Simulation summary

Compound; Symmetry; System; Theory; Result
Pd2Cl5F3; Cm, monoclinic; ε_biax = -1.2% in the (001) plane; CHGNet 0.3.0 (machine-learned potential); "strain energy 0.671 meV/atom; average in-plane normal stress (+ tensile, − compressive) -0.425 GPa"
RhSrKF6; P312, trigonal; ε_biax = +0.5% in the (11-20) plane; SevenNet-l3i5 (machine-learned potential); "strain energy 0.152 meV/atom; average in-plane normal stress (+ tensile, − compressive) 0.282 GPa"
BaIn2TeSe3; C2; -2% biaxial strain in the (100) plane; GGA-PBEsol; "strain energy 4.095 meV/atom; average in-plane normal stress (+ tensile, − compressive) -1.072 GPa"
ZnHgSeS; Cc, monoclinic; uniaxially strained by -1.2% along [010]; Stillinger-Weber (force field); "strain energy 0.858 meV/atom; stress along the uniaxial loading direction (positive for tension) -0.971 GPa"
Al2Ga5As4Sb3; R3m, rhombohedral; ε_biax = -1% in the (10-10) plane; SevenNet-0 (machine-learned potential); "strain energy 1.357 meV/atom; average in-plane normal stress (+ tensile, − compressive) -0.838 GPa"
Ag3SO4F; P-43m, cubic; uniaxially strained by -2% along [110]; r2SCAN+D4; "strain energy 0.424 meV/atom; stress along the uniaxial loading direction (positive for tension) -0.511 GPa"
Si2CGe; Fmm2, orthorhombic; uniaxially strained by -1.6% along [001]; MACE-MPA-0 (machine-learned potential); "strain energy 0.940 meV/atom; stress along the uniaxial loading direction (positive for tension) -1.175 GPa"
Ti4Ag; I4/mmm, tetragonal; shear strain of +3% between the [100] and [001] directions; PET-OMat-S (machine-learned potential); "strain energy 3.051 meV/atom; σ_shear 1.883 GPa"
SnCdSiO5; C2/c, monoclinic; uniaxially strained by -0.8% along [001]; GGA-PBEsol; "strain energy 0.411 meV/atom; stress along the uniaxial loading direction (positive for tension) -1.350 GPa"
InK4I3Br2; C2/m, monoclinic; uniaxially strained by +1% along [010]; r²SCAN; "strain energy 0.404 meV/atom; stress along the uniaxial loading direction (positive for tension) 0.308 GPa"
Ga4P2AsSb; P3m1, trigonal; [1-100] axis strained by +2%, remaining dimensions unchanged; GFN1-xTB (tight binding); "strain energy 2.941 meV/atom; stress along the uniaxial loading direction (positive for tension) 1.946 GPa"
Al3PAs2; P3m1, trigonal; uniaxially strained by +1% along [1-100]; GGA-PBEsol; "strain energy 0.742 meV/atom; stress along the uniaxial loading direction (positive for tension) 1.104 GPa"